Q: What does DFT (r2SCAN) give for C2 Ge1 Nb3 (P63/mmc)?
A: The 4d-projected electron count per Nb site in the occupied bands is 4.1, the band center ε_4d − EF of occupied Nb states is -3.88 eV, the 4s-projected electron count per Ge site in the occupied bands is 1.4, the band center ε_4s − EF of occupied Ge states is -9.15 eV, the 4p-projected electron count per Ge site in the occupied bands is 2.7 and the band center ε_4p − EF of occupied Ge states is -3.67 eV.

Task: estimate the DFT (r2SCAN) result for Ag2 Mg6 Zn1 (P-3m1).
Answer: 4d-projected electron count per Ag site in the occupied bands 9.9, band center ε_4d − EF of occupied Ag states -5.48 eV, 3d-projected electron count per Zn site in the occupied bands 10 and band center ε_3d − EF of occupied Zn states -7.72 eV

Task: estimate the DFT (r2SCAN) result for Mg2 Y3 Zr2 (Cmmm).
Answer: 4d-projected electron count per Y site in the occupied bands 2.2, band center ε_4d − EF of occupied Y states -1.12 eV, 4d-projected electron count per Zr site in the occupied bands 3.2 and band center ε_4d − EF of occupied Zr states -1.21 eV

Q: What does DFT (r2SCAN) give for Co3B (I-4)?
A: The 3d-projected electron count per Co site in the occupied bands is 7.7, the band center ε_3d − EF of occupied Co states is -2.89 eV, the 2p-projected electron count per B site in the occupied bands is 2.9 and the band center ε_2p − EF of occupied B states is -4.86 eV.

Q: What does r2SCAN+rVV10 give for C14H13AuCl2N4O2 (P-1)?
A: The 5d-projected electron count per Au site in the occupied bands is 8.9, the centre of gravity of the occupied Au 5d states with respect to the top of the valence band is -4.34 eV, the 2p-projected electron count per C site in the occupied bands is 2.7, the centre of gravity of the occupied C 2p states with respect to the top of the valence band is -5.05 eV, the 2p-projected electron count per O site in the occupied bands is 4.7 and the centre of gravity of the occupied O 2p states with respect to the top of the valence band is -2.62 eV.

Task: estimate the DFT (r2SCAN) result for Y4 Zn5 Zr1 (P4/mmm).
Answer: 4d-projected electron count per Y site in the occupied bands 2.5, band center ε_4d − EF of occupied Y states -1.75 eV, 4d-projected electron count per Zr site in the occupied bands 3.5, band center ε_4d − EF of occupied Zr states -1.60 eV, 3d-projected electron count per Zn site in the occupied bands 9.9 and band center ε_3d − EF of occupied Zn states -7.20 eV

Q: What does DFT (r2SCAN) give for As1 Ir1 Mg1 O6 (P-31c)?
A: The 2p-projected electron count per O site in the occupied bands is 4.9 and the band center ε_2p − EF of occupied O states is -4.31 eV.

Task: estimate the DFT (r2SCAN) result for P3 Pd2 Pt2 Sr2 (I-4m2).
Answer: 4d-projected electron count per Pd site in the occupied bands 9.3, band center ε_4d − EF of occupied Pd states -3.15 eV, 5d-projected electron count per Pt site in the occupied bands 9.1, band center ε_5d − EF of occupied Pt states -3.37 eV, 3p-projected electron count per P site in the occupied bands 3.9 and band center ε_3p − EF of occupied P states -3.98 eV

Q: What does DFT (r2SCAN) give for Ac1 H1 Ni1 Sb1 (P3m1)?
A: The 6d-projected electron count per Ac site in the occupied bands is 2.2, the 5f-projected electron count per Ac site in the occupied bands is 0.5, the band center ε_5f − EF of occupied Ac states is -2.86 eV, the 3d-projected electron count per Ni site in the occupied bands is 8.9, the band center ε_3d − EF of occupied Ni states is -1.62 eV and the 5s-projected electron count per Sb site in the occupied bands is 1.4.

Task: estimate the DFT (r2SCAN) result for Mn5Rh6Al (Immm).
Answer: 3d-projected electron count per Mn site in the occupied bands 5.5, band center ε_3d − EF of occupied Mn states -2.68 eV, 4d-projected electron count per Rh site in the occupied bands 8.5, band center ε_4d − EF of occupied Rh states -2.60 eV, 3p-projected electron count per Al site in the occupied bands 2.3 and band center ε_3p − EF of occupied Al states -3.71 eV

Task: estimate the r2SCAN+U result for CaNiGe2O6 (C2/c).
Answer: 2p-projected electron count per O site in the occupied bands 5.1 and centre of gravity of the occupied O 2p states with respect to the top of the valence band -2.92 eV

Task: estimate the r2SCAN+rVV10 result for C7H18Br2N4OPdS (P-1).
Answer: 2p-projected electron count per C site in the occupied bands 3.0, centre of gravity of the occupied C 2p states with respect to the top of the valence band -5.41 eV, 2p-projected electron count per O site in the occupied bands 4.9, centre of gravity of the occupied O 2p states with respect to the top of the valence band -2.97 eV, 3p-projected electron count per S site in the occupied bands 2.7 and centre of gravity of the occupied S 3p states with respect to the top of the valence band -4.58 eV

Q: What does DFT (r2SCAN) give for Ba1 O7 Os2 Rb2 (I4/mmm)?
A: The 4p-projected electron count per Rb site in the occupied bands is 5.9, the centre of gravity of the occupied Rb 4p states with respect to the top of the valence band is -10.54 eV, the 5p-projected electron count per Ba site in the occupied bands is 5.9, the centre of gravity of the occupied Ba 5p states with respect to the top of the valence band is -11.63 eV, the 5d-projected electron count per Os site in the occupied bands is 5.4 and the centre of gravity of the occupied Os 5d states with respect to the top of the valence band is -4.61 eV.

Task: estimate the DFT (r2SCAN) result for Ge1 La2 Pd3 Sn4 (P-4m2).
Answer: 5d-projected electron count per La site in the occupied bands 2.1, band center ε_5d − EF of occupied La states -2.27 eV, 4f-projected electron count per La site in the occupied bands 0.2, band center ε_4f − EF of occupied La states -1.58 eV, 4d-projected electron count per Pd site in the occupied bands 9.3 and band center ε_4d − EF of occupied Pd states -3.46 eV

Task: estimate the r2SCAN+rVV10 result for Cl10 H30 Ir2 N10 Pt1 (C2/m).
Answer: 5d-projected electron count per Pt site in the occupied bands 8.0, centre of gravity of the occupied Pt 5d states with respect to the top of the valence band -4.54 eV, 5d-projected electron count per Ir site in the occupied bands 7.4, centre of gravity of the occupied Ir 5d states with respect to the top of the valence band -1.55 eV, 2p-projected electron count per N site in the occupied bands 4.2 and centre of gravity of the occupied N 2p states with respect to the top of the valence band -6.68 eV

Q: What does r2SCAN+rVV10 give for Br1 I1 Pd1 Se1 (P-1)?
A: The 4p-projected electron count per Br site in the occupied bands is 5.2 and the centre of gravity of the occupied Br 4p states with respect to the top of the valence band is -2.62 eV.

Task: estimate the DFT (r2SCAN) result for La1 Ni1 Pt1 Sn2 (P4/nmm).
Answer: 5d-projected electron count per Pt site in the occupied bands 9.1, band center ε_5d − EF of occupied Pt states -3.31 eV, 5s-projected electron count per Sn site in the occupied bands 1.4, band center ε_5s − EF of occupied Sn states -7.80 eV, 5p-projected electron count per Sn site in the occupied bands 2.8 and band center ε_5p − EF of occupied Sn states -3.09 eV

Task: estimate the r2SCAN+rVV10 result for silver dicyanamide (AgC2N3) (Pnma).
Answer: 4d-projected electron count per Ag site in the occupied bands 9.8, centre of gravity of the occupied Ag 4d states with respect to the top of the valence band -2.05 eV, 2p-projected electron count per C site in the occupied bands 2.0, centre of gravity of the occupied C 2p states with respect to the top of the valence band -4.94 eV, 2p-projected electron count per N site in the occupied bands 3.7 and centre of gravity of the occupied N 2p states with respect to the top of the valence band -4.16 eV

Q: What does r2SCAN+U give for C1 K2 Ni1 O7 P1 (P21/m)?
A: The 3p-projected electron count per P site in the occupied bands is 1.1, the centre of gravity of the occupied P 3p states with respect to the top of the valence band is -4.75 eV, the 2p-projected electron count per O site in the occupied bands is 4.9 and the centre of gravity of the occupied O 2p states with respect to the top of the valence band is -3.15 eV.

Task: estimate the DFT (r2SCAN) result for Ga1 Ge4 La2 Pt3 (P-4m2).
Answer: 4s-projected electron count per Ga site in the occupied bands 1.1, band center ε_4s − EF of occupied Ga states -6.80 eV, 4p-projected electron count per Ga site in the occupied bands 2.0, band center ε_4p − EF of occupied Ga states -4.39 eV, 4s-projected electron count per Ge site in the occupied bands 1.4 and band center ε_4s − EF of occupied Ge states -9.11 eV

Q: What does DFT (r2SCAN) give for Al1 Fe3 Sc2 (P63/mmc)?
A: The 3d-projected electron count per Sc site in the occupied bands is 1.9, the band center ε_3d − EF of occupied Sc states is -1.50 eV, the 3d-projected electron count per Fe site in the occupied bands is 6.8, the band center ε_3d − EF of occupied Fe states is -2.12 eV, the 3p-projected electron count per Al site in the occupied bands is 2.7 and the band center ε_3p − EF of occupied Al states is -2.60 eV.

Task: estimate the DFT (r2SCAN) result for La1 Pt4 Sn3 Sr2 (P-4m2).
Answer: 5d-projected electron count per La site in the occupied bands 2.3, band center ε_5d − EF of occupied La states -2.91 eV, 4f-projected electron count per La site in the occupied bands 0.2, band center ε_4f − EF of occupied La states -2.51 eV, 5d-projected electron count per Pt site in the occupied bands 9.1 and band center ε_5d − EF of occupied Pt states -3.35 eV

Q: What does r2SCAN+rVV10 give for C8H14O10S2 (P21)?
A: The 3p-projected electron count per S site in the occupied bands is 1.4 and the centre of gravity of the occupied S 3p states with respect to the top of the valence band is -6.28 eV.

Q: What does DFT (r2SCAN) give for Al1 Cu4 Zn4 (I4/mmm)?
A: The 3d-projected electron count per Cu site in the occupied bands is 9.8, the band center ε_3d − EF of occupied Cu states is -3.45 eV, the 3d-projected electron count per Zn site in the occupied bands is 10, the band center ε_3d − EF of occupied Zn states is -8.03 eV, the 3p-projected electron count per Al site in the occupied bands is 3.4 and the band center ε_3p − EF of occupied Al states is -4.31 eV.